When the gas-phase ion-pair formation e⁻ + GeH2(OMe) → GeH(OMe)⁺ + H⁻ + e⁻ is calculated with B2GP-PLYP-D3(BJ)//ωB97X-D3(BJ) (remark: not checked against measurements), the minimum energy thermochemically required for the reaction at 0 K is 9.88 eV.